## gas-phase reaction SiH(CH3)(OCH3)2 + CH3OH → SiH(OCH3)3 + CH4
transition-state theory with Eckart tunneling on ωB97M-V//ωB97X-D3(BJ) results
remark: this method missed its lab check on rates
decadic logarithm of the reaction rate constant in cm³ per molecule per second at 100 °C in the high-pressure limit: -36.1
decadic logarithm of the reaction rate constant in cm³ per molecule per second at 200 °C in the high-pressure limit: -31.8
decadic logarithm of the reaction rate constant in cm³ per molecule per second at 300 °C in the high-pressure limit: -28.9
decadic logarithm of the reaction rate constant in cm³ per molecule per second at 400 °C in the high-pressure limit: -26.8

## the gas-phase oxidative addition Rh(Me-amd)(CO)2 + CH3CH2I → Rh(Me-amd)(C2H5)I(CO)2, Me-amd: N,N'-dimethylacetamidinate
transition-state theory with Eckart tunneling on PW6B95-D3(BJ)//ωB97X-D3(BJ) results
remark: the same calculation in ωB97M-V missed its lab check on rates; may be far slower at low pressure; backside and radical paths weren't searched
decadic logarithm of the reaction rate constant in cm³ per molecule per second at 100 °C in the high-pressure limit: -36.7
decadic logarithm of the reaction rate constant in cm³ per molecule per second at 200 °C in the high-pressure limit: -32.3
decadic logarithm of the reaction rate constant in cm³ per molecule per second at 300 °C in the high-pressure limit: -29.3
decadic logarithm of the reaction rate constant in cm³ per molecule per second at 400 °C in the high-pressure limit: -27.2

## gas-phase insertion reaction of SiF2 with RuOF4 giving RuO(SiF3)F3
transition-state theory with Eckart tunneling on ωB97M-V//ωB97X-D3(BJ) (ωB97X-V for some structures) results
remark: this method missed its lab check on rates; overstated, as the saddle lies below the reactants; may be far slower at low pressure
decadic logarithm of the reaction rate constant in cm³ per molecule per second at 100 °C in the high-pressure limit: -14.5
decadic logarithm of the reaction rate constant in cm³ per molecule per second at 200 °C in the high-pressure limit: -14.4
decadic logarithm of the reaction rate constant in cm³ per molecule per second at 300 °C in the high-pressure limit: -14.3
decadic logarithm of the reaction rate constant in cm³ per molecule per second at 400 °C in the high-pressure limit: -14.3

## gas-phase protolysis MnCp2 + CH3OH → Mn(CH3O)Cp + CpH
transition-state theory with Eckart tunneling on PW6B95-D3(BJ)//ωB97X-D3(BJ) results
remark: the same calculation in ωB97M-V missed its lab check on rates; a ground state's spin is unsure
decadic logarithm of the reaction rate constant in cm³ per molecule per second at 100 °C in the high-pressure limit: -19.1
decadic logarithm of the reaction rate constant in cm³ per molecule per second at 200 °C in the high-pressure limit: -18.0
decadic logarithm of the reaction rate constant in cm³ per molecule per second at 300 °C in the high-pressure limit: -17.2
decadic logarithm of the reaction rate constant in cm³ per molecule per second at 400 °C in the high-pressure limit: -16.7

## CoCl + SiCl4 abstraction channel of the gas-phase CoCl2 + SiCl3 reaction
transition-state theory with Eckart tunneling on r2SCAN-D4//ωB97X-D3(BJ) results
remark: not checked against measurements; in ωB97M-V at 300 °C it's limited by collisions, so only an upper bound; overstated, as the saddle lies below the reactants
decadic logarithm of the reaction rate constant in cm³ per molecule per second at 100 °C in the high-pressure limit: -9.6
decadic logarithm of the reaction rate constant in cm³ per molecule per second at 200 °C in the high-pressure limit: -9.5
decadic logarithm of the reaction rate constant in cm³ per molecule per second at 300 °C in the high-pressure limit: -9.5
decadic logarithm of the reaction rate constant in cm³ per molecule per second at 400 °C in the high-pressure limit: -9.5

## gas-phase ligand-exchange reaction WO2Cl2 + GeH4 → WH(O)2Cl + GeH3Cl
transition-state theory with Eckart tunneling on PW6B95-D3(BJ)//ωB97X-D3(BJ) results
remark: not checked against measurements
decadic logarithm of the reaction rate constant in cm³ per molecule per second at 100 °C in the high-pressure limit: -29.6
decadic logarithm of the reaction rate constant in cm³ per molecule per second at 200 °C in the high-pressure limit: -26.1
decadic logarithm of the reaction rate constant in cm³ per molecule per second at 300 °C in the high-pressure limit: -23.9
decadic logarithm of the reaction rate constant in cm³ per molecule per second at 400 °C in the high-pressure limit: -22.3

## gas-phase oxidative-addition reaction [Rh(acac)(CO)] + HF → [RhH(acac)F(CO)], acac: acetylacetonate
transition-state theory with Eckart tunneling on PW6B95-D3(BJ)//ωB97X-D3(BJ) results
remark: the same calculation in ωB97M-V missed its lab check on rates; may be far slower at low pressure
decadic logarithm of the reaction rate constant in cm³ per molecule per second at 100 °C in the high-pressure limit: -16.2
decadic logarithm of the reaction rate constant in cm³ per molecule per second at 200 °C in the high-pressure limit: -15.6
decadic logarithm of the reaction rate constant in cm³ per molecule per second at 300 °C in the high-pressure limit: -15.1
decadic logarithm of the reaction rate constant in cm³ per molecule per second at 400 °C in the high-pressure limit: -14.8

## gas-phase reaction Si(CH3)2(N(CH3)2)2 + Si(NH2)(OSiH3)3 → Si(CH3)2(NH2)(N(CH3)2) + Si(OSiH3)3(N(CH3)2), second reactant: a molecular model of an amino group on oxide; surface modeled: silicon oxynitride
transition-state theory with Eckart tunneling on PBE0-D3(BJ)//ωB97X-D3(BJ) results
remark: not checked against measurements; part of the path wasn't followed, so the barrier may be higher
decadic logarithm of the reaction rate constant in cm³ per molecule per second at 100 °C in the high-pressure limit: -33.6
decadic logarithm of the reaction rate constant in cm³ per molecule per second at 200 °C in the high-pressure limit: -30.7
decadic logarithm of the reaction rate constant in cm³ per molecule per second at 300 °C in the high-pressure limit: -28.7
decadic logarithm of the reaction rate constant in cm³ per molecule per second at 400 °C in the high-pressure limit: -27.3

## gas-phase insertion reaction of GeH2 with Ta(CH3)3Cl2 giving Ta(GeH2CH3)(CH3)2Cl2
transition-state theory with Eckart tunneling on ωB97M-V//ωB97X-D3(BJ) results
remark: this method missed its lab check on rates; part of the path wasn't followed, so the barrier may be higher; overstated, as the saddle lies below the reactants; may be far slower at low pressure
decadic logarithm of the reaction rate constant in cm³ per molecule per second at 100 °C in the high-pressure limit: -12.8
decadic logarithm of the reaction rate constant in cm³ per molecule per second at 200 °C in the high-pressure limit: -13.0
decadic logarithm of the reaction rate constant in cm³ per molecule per second at 300 °C in the high-pressure limit: -13.1
decadic logarithm of the reaction rate constant in cm³ per molecule per second at 400 °C in the high-pressure limit: -13.1

## the gas-phase ligand exchange BH2CH3 + SiH4 → BH3 + SiH3CH3
transition-state theory with Eckart tunneling on PBE0-D3(BJ)//ωB97X-D3(BJ) results
remark: not checked against measurements
decadic logarithm of the reaction rate constant in cm³ per molecule per second at 100 °C in the high-pressure limit: -22.0
decadic logarithm of the reaction rate constant in cm³ per molecule per second at 200 °C in the high-pressure limit: -20.3
decadic logarithm of the reaction rate constant in cm³ per molecule per second at 300 °C in the high-pressure limit: -19.2
decadic logarithm of the reaction rate constant in cm³ per molecule per second at 400 °C in the high-pressure limit: -18.3

## the gas-phase ligand exchange BBr3 + GeH4 → BHBr2 + GeH3Br
transition-state theory with Eckart tunneling on PW6B95-D3(BJ)//ωB97X-D3(BJ) results
remark: not checked against measurements
decadic logarithm of the reaction rate constant in cm³ per molecule per second at 100 °C in the high-pressure limit: -24.8
decadic logarithm of the reaction rate constant in cm³ per molecule per second at 200 °C in the high-pressure limit: -22.4
decadic logarithm of the reaction rate constant in cm³ per molecule per second at 300 °C in the high-pressure limit: -20.7
decadic logarithm of the reaction rate constant in cm³ per molecule per second at 400 °C in the high-pressure limit: -19.5

## gas-phase oxidative addition Ru(CH3)Cp(CO) + H2O → RuH(CH3)Cp(OH)(CO)
transition-state theory with Eckart tunneling on PBE0-D3(BJ)//ωB97X-D3(BJ) results
remark: the same calculation in ωB97M-V missed its lab check on rates; may be far slower at low pressure
decadic logarithm of the reaction rate constant in cm³ per molecule per second at 100 °C in the high-pressure limit: -19.6
decadic logarithm of the reaction rate constant in cm³ per molecule per second at 200 °C in the high-pressure limit: -18.5
decadic logarithm of the reaction rate constant in cm³ per molecule per second at 300 °C in the high-pressure limit: -17.7
decadic logarithm of the reaction rate constant in cm³ per molecule per second at 400 °C in the high-pressure limit: -17.1

## gas-phase reaction TaBr4F + HF → TaBr3F2 + HBr
transition-state theory with Eckart tunneling on PW6B95-D3(BJ)//ωB97X-D3(BJ) results
remark: the same calculation in ωB97M-V missed its lab check on rates
decadic logarithm of the reaction rate constant in cm³ per molecule per second at 100 °C in the high-pressure limit: -13.3
decadic logarithm of the reaction rate constant in cm³ per molecule per second at 200 °C in the high-pressure limit: -13.2
decadic logarithm of the reaction rate constant in cm³ per molecule per second at 300 °C in the high-pressure limit: -13.1
decadic logarithm of the reaction rate constant in cm³ per molecule per second at 400 °C in the high-pressure limit: -13.0

## gas-phase oxidative addition NbCp(CO)3 + CH4 → NbH(CH3)Cp(CO)3
transition-state theory with Eckart tunneling on PW6B95-D3(BJ)//ωB97X-D3(BJ) results
remark: the same calculation in ωB97M-V missed its lab check on rates; part of the path wasn't followed, so the barrier may be higher; may be far slower at low pressure
decadic logarithm of the reaction rate constant in cm³ per molecule per second at 100 °C in the high-pressure limit: -22.5
decadic logarithm of the reaction rate constant in cm³ per molecule per second at 200 °C in the high-pressure limit: -20.5
decadic logarithm of the reaction rate constant in cm³ per molecule per second at 300 °C in the high-pressure limit: -19.1
decadic logarithm of the reaction rate constant in cm³ per molecule per second at 400 °C in the high-pressure limit: -18.1

## gas-phase reaction Sn(CH3)2I2 + HI → Sn(CH3)I3 + CH4
transition-state theory with Eckart tunneling on CCSD(T)//ωB97X-D3(BJ) results
remark: the same calculation in ωB97M-V missed its lab check on rates; its basis overbinds saddles with such heavy atoms, so the barrier is probably too low
decadic logarithm of the reaction rate constant in cm³ per molecule per second at 100 °C in the high-pressure limit: -30.0
decadic logarithm of the reaction rate constant in cm³ per molecule per second at 200 °C in the high-pressure limit: -26.6
decadic logarithm of the reaction rate constant in cm³ per molecule per second at 300 °C in the high-pressure limit: -24.4
decadic logarithm of the reaction rate constant in cm³ per molecule per second at 400 °C in the high-pressure limit: -22.8

## the gas-phase insertion Ti(N(CH3)2)2Cl2 + SiCl2 → Ti(N(CH3)2)2(SiCl3)Cl
transition-state theory with Eckart tunneling on r2SCAN-D4//ωB97X-D3(BJ) results
remark: the same calculation in ωB97M-V missed its lab check on rates; overstated, as the saddle lies below the reactants; may be far slower at low pressure
decadic logarithm of the reaction rate constant in cm³ per molecule per second at 100 °C in the high-pressure limit: -10.0
decadic logarithm of the reaction rate constant in cm³ per molecule per second at 200 °C in the high-pressure limit: -11.1
decadic logarithm of the reaction rate constant in cm³ per molecule per second at 300 °C in the high-pressure limit: -11.9
decadic logarithm of the reaction rate constant in cm³ per molecule per second at 400 °C in the high-pressure limit: -12.4

## gas-phase reaction In(CH3)3 + PH3 → In(CH3)2(PH2) + CH4
transition-state theory with Eckart tunneling on PW6B95-D3(BJ)//ωB97X-D3(BJ) results
remark: the same calculation in ωB97M-V missed its lab check on rates
decadic logarithm of the reaction rate constant in cm³ per molecule per second at 100 °C in the high-pressure limit: -28.6
decadic logarithm of the reaction rate constant in cm³ per molecule per second at 200 °C in the high-pressure limit: -25.6
decadic logarithm of the reaction rate constant in cm³ per molecule per second at 300 °C in the high-pressure limit: -23.5
decadic logarithm of the reaction rate constant in cm³ per molecule per second at 400 °C in the high-pressure limit: -22.0

## gas-phase ligand-exchange reaction RuOF4 + TiCl4 → RuOClF3 + TiCl3F
transition-state theory with Eckart tunneling on CCSD(T)//ωB97X-D3(BJ) results
remark: not checked against measurements; its basis overbinds saddles with such heavy atoms, so the barrier is probably too low
decadic logarithm of the reaction rate constant in cm³ per molecule per second at 100 °C in the high-pressure limit: -15.6
decadic logarithm of the reaction rate constant in cm³ per molecule per second at 200 °C in the high-pressure limit: -15.4
decadic logarithm of the reaction rate constant in cm³ per molecule per second at 300 °C in the high-pressure limit: -15.2
decadic logarithm of the reaction rate constant in cm³ per molecule per second at 400 °C in the high-pressure limit: -15.0

## gas-phase oxidative addition of CH4 to IrCl(CO)2 to form IrH(CH3)Cl(CO)2
transition-state theory with Eckart tunneling on PW6B95-D3(BJ)//ωB97X-D3(BJ) results
remark: the same calculation in ωB97M-V missed its lab check on rates; may be far slower at low pressure
decadic logarithm of the reaction rate constant in cm³ per molecule per second at 100 °C in the high-pressure limit: -19.4
decadic logarithm of the reaction rate constant in cm³ per molecule per second at 200 °C in the high-pressure limit: -18.0
decadic logarithm of the reaction rate constant in cm³ per molecule per second at 300 °C in the high-pressure limit: -17.0
decadic logarithm of the reaction rate constant in cm³ per molecule per second at 400 °C in the high-pressure limit: -16.3

## gas-phase abstraction Cu(P(CH3)3)Cp + CH3 → Cu(P(CH2)(CH3)2)Cp + CH4
transition-state theory with Eckart tunneling on r2SCAN-D4//ωB97X-D3(BJ) results
remark: not checked against measurements
decadic logarithm of the reaction rate constant in cm³ per molecule per second at 100 °C in the high-pressure limit: -17.5
decadic logarithm of the reaction rate constant in cm³ per molecule per second at 200 °C in the high-pressure limit: -16.7
decadic logarithm of the reaction rate constant in cm³ per molecule per second at 300 °C in the high-pressure limit: -16.2
decadic logarithm of the reaction rate constant in cm³ per molecule per second at 400 °C in the high-pressure limit: -15.7

## the gas-phase ligand exchange WBr5 + SiCl4 → WBr4Cl + SiBrCl3
transition-state theory with Eckart tunneling on r2SCAN-D4//ωB97X-D3(BJ) results
remark: not checked against measurements; strong spin-orbit coupling is left out
decadic logarithm of the reaction rate constant in cm³ per molecule per second at 100 °C in the high-pressure limit: -28.5
decadic logarithm of the reaction rate constant in cm³ per molecule per second at 200 °C in the high-pressure limit: -25.8
decadic logarithm of the reaction rate constant in cm³ per molecule per second at 300 °C in the high-pressure limit: -24.1
decadic logarithm of the reaction rate constant in cm³ per molecule per second at 400 °C in the high-pressure limit: -22.8

## gas-phase oxidative addition of HCl to Pt(CH2CHCH2)2 to form PtH(CH2CHCH2)2Cl
transition-state theory with Eckart tunneling on ωB97M-V//ωB97X-D3(BJ) results
remark: this method missed its lab check on rates; may be far slower at low pressure
decadic logarithm of the reaction rate constant in cm³ per molecule per second at 100 °C in the high-pressure limit: -25.8
decadic logarithm of the reaction rate constant in cm³ per molecule per second at 200 °C in the high-pressure limit: -23.1
decadic logarithm of the reaction rate constant in cm³ per molecule per second at 300 °C in the high-pressure limit: -21.3
decadic logarithm of the reaction rate constant in cm³ per molecule per second at 400 °C in the high-pressure limit: -20.0

## gas-phase protolysis SiH(N(CH3)2)3 + HCOOH → SiH(N(CH3)2)2(OCHO) + HN(CH3)2
transition-state theory with Eckart tunneling on PW6B95-D3(BJ)//ωB97X-D3(BJ) results
remark: the same calculation in ωB97M-V missed its lab check on rates; overstated, as the saddle lies below the reactants
decadic logarithm of the reaction rate constant in cm³ per molecule per second at 100 °C in the high-pressure limit: -12.9
decadic logarithm of the reaction rate constant in cm³ per molecule per second at 200 °C in the high-pressure limit: -13.4
decadic logarithm of the reaction rate constant in cm³ per molecule per second at 300 °C in the high-pressure limit: -13.7
decadic logarithm of the reaction rate constant in cm³ per molecule per second at 400 °C in the high-pressure limit: -13.9

## the gas-phase oxidative addition CuCl + HBr → CuHBrCl
transition-state theory with Eckart tunneling on CCSD(T)//ωB97X-D3(BJ) results
remark: the same calculation in ωB97M-V missed its lab check on rates; needs a change of spin, so may be far slower; may be far slower at low pressure; a path in another spin may be far faster; its basis overbinds saddles with such heavy atoms, so the barrier is probably too low
log10 of the HPL rate coefficient (cm³ molecule⁻¹ s⁻¹) on the triplet PES at 100 °C: -44.6
log10 of the HPL rate coefficient (cm³ molecule⁻¹ s⁻¹) on the triplet PES at 200 °C: -37.5
log10 of the HPL rate coefficient (cm³ molecule⁻¹ s⁻¹) on the triplet PES at 300 °C: -32.8
log10 of the HPL rate coefficient (cm³ molecule⁻¹ s⁻¹) on the triplet PES at 400 °C: -29.5

## the gas-phase protolysis Mo(CH3O)2Cl3 + CH3OH → Mo(CH3O)3Cl2 + HCl
transition-state theory with Eckart tunneling on PW6B95-D3(BJ)//ωB97X-D3(BJ) results
remark: the same calculation in ωB97M-V missed its lab check on rates; overstated, as the saddle lies below the reactants
decadic logarithm of the reaction rate constant in cm³ per molecule per second at 100 °C in the high-pressure limit: -14.1
decadic logarithm of the reaction rate constant in cm³ per molecule per second at 200 °C in the high-pressure limit: -14.2
decadic logarithm of the reaction rate constant in cm³ per molecule per second at 300 °C in the high-pressure limit: -14.3
decadic logarithm of the reaction rate constant in cm³ per molecule per second at 400 °C in the high-pressure limit: -14.3

## the gas-phase insertion VOCl3 + SiCl2 → VO(SiCl3)Cl2
transition-state theory with Eckart tunneling on PBE0-D3(BJ)//ωB97X-D3(BJ) results
remark: the same calculation in ωB97M-V missed its lab check on rates; part of the path wasn't followed, so the barrier may be higher; overstated, as the saddle lies below the reactants; may be far slower at low pressure
decadic logarithm of the reaction rate constant in cm³ per molecule per second at 100 °C in the high-pressure limit: -13.7
decadic logarithm of the reaction rate constant in cm³ per molecule per second at 200 °C in the high-pressure limit: -13.9
decadic logarithm of the reaction rate constant in cm³ per molecule per second at 300 °C in the high-pressure limit: -14.0
decadic logarithm of the reaction rate constant in cm³ per molecule per second at 400 °C in the high-pressure limit: -14.1

## gas-phase reaction CrO2Cl2 + (CH3)3CNH2 → CrO2((CH3)3CNH)Cl + HCl
transition-state theory with Eckart tunneling on ωB97M-V//ωB97X-D3(BJ) results
remark: this method missed its lab check on rates
decadic logarithm of the reaction rate constant in cm³ per molecule per second at 100 °C in the high-pressure limit: -21.2
decadic logarithm of the reaction rate constant in cm³ per molecule per second at 200 °C in the high-pressure limit: -20.0
decadic logarithm of the reaction rate constant in cm³ per molecule per second at 300 °C in the high-pressure limit: -19.2
decadic logarithm of the reaction rate constant in cm³ per molecule per second at 400 °C in the high-pressure limit: -18.6

## reaction WO2Cl2(g) + SiHCl3(g) → WO2(SiCl3)Cl(g) + HCl(g)
transition-state theory with Eckart tunneling on r2SCAN-D4//ωB97X-D3(BJ) results
remark: not checked against measurements
decadic logarithm of the reaction rate constant in cm³ per molecule per second at 100 °C in the high-pressure limit: -38.4
decadic logarithm of the reaction rate constant in cm³ per molecule per second at 200 °C in the high-pressure limit: -33.4
decadic logarithm of the reaction rate constant in cm³ per molecule per second at 300 °C in the high-pressure limit: -30.1
decadic logarithm of the reaction rate constant in cm³ per molecule per second at 400 °C in the high-pressure limit: -27.7

## gas-phase oxidative addition Ru(C2H5)Cp(CO) + PH3 → RuH(C2H5)(PH2)Cp(CO)
transition-state theory with Eckart tunneling on ωB97M-V//ωB97X-D3(BJ) results
remark: this method missed its lab check on rates; overstated, as the saddle lies below the reactants; may be far slower at low pressure
decadic logarithm of the reaction rate constant in cm³ per molecule per second at 100 °C in the high-pressure limit: -14.8
decadic logarithm of the reaction rate constant in cm³ per molecule per second at 200 °C in the high-pressure limit: -14.6
decadic logarithm of the reaction rate constant in cm³ per molecule per second at 300 °C in the high-pressure limit: -14.3
decadic logarithm of the reaction rate constant in cm³ per molecule per second at 400 °C in the high-pressure limit: -14.2

## CoH(tmeda)Cl + SiHCl3 product channel of the gas-phase Co(tmeda)Cl2 + SiH2Cl2 reaction, tmeda: tetramethylethylenediamine
transition-state theory with Eckart tunneling on PW6B95-D3(BJ)//ωB97X-D3(BJ) results
remark: not checked against measurements
decadic logarithm of the reaction rate constant in cm³ per molecule per second at 100 °C in the high-pressure limit: -24.9
decadic logarithm of the reaction rate constant in cm³ per molecule per second at 200 °C in the high-pressure limit: -23.1
decadic logarithm of the reaction rate constant in cm³ per molecule per second at 300 °C in the high-pressure limit: -21.9
decadic logarithm of the reaction rate constant in cm³ per molecule per second at 400 °C in the high-pressure limit: -21.0

## formation of Ta(N(CH3)2)4(SiH3) and SiH3N(CH3)2 from Ta(N(CH3)2)5 and Si2H6 in the gas phase
transition-state theory with Eckart tunneling on r2SCAN-D4//ωB97X-D3(BJ) results
remark: not checked against measurements
decadic logarithm of the reaction rate constant in cm³ per molecule per second at 100 °C in the high-pressure limit: -32.2
decadic logarithm of the reaction rate constant in cm³ per molecule per second at 200 °C in the high-pressure limit: -29.0
decadic logarithm of the reaction rate constant in cm³ per molecule per second at 300 °C in the high-pressure limit: -26.9
decadic logarithm of the reaction rate constant in cm³ per molecule per second at 400 °C in the high-pressure limit: -25.4

## gas-phase protolysis Nb((CH3)3CN)(N(CH3)2)3 + CH3CH(CH3)OH → Nb(CH3CH(CH3)O)((CH3)3CN)(N(CH3)2)2 + HN(CH3)2
transition-state theory with Eckart tunneling on r2SCAN-D4//ωB97X-D3(BJ) results
remark: the same calculation in ωB97M-V missed its lab check on rates; overstated, as the saddle lies below the reactants
decadic logarithm of the reaction rate constant in cm³ per molecule per second at 100 °C in the high-pressure limit: -11.7
decadic logarithm of the reaction rate constant in cm³ per molecule per second at 200 °C in the high-pressure limit: -12.6
decadic logarithm of the reaction rate constant in cm³ per molecule per second at 300 °C in the high-pressure limit: -13.2
decadic logarithm of the reaction rate constant in cm³ per molecule per second at 400 °C in the high-pressure limit: -13.6